Simulation summary

r2SCAN+U+rVV10 predicts that CsCrVI6 (P312, trigonal) has a m(Cr) of 3.24 μB, a m(V) of 2.65 μB and a m(I) of -0.06 μB.
r2SCAN gives CaScGe2 (Amm2, orthorhombic) an absorptive part of the interband relative permittivity at 3 eV of 18 and an absorptive part of the interband relative permittivity at 5 eV of 8.5.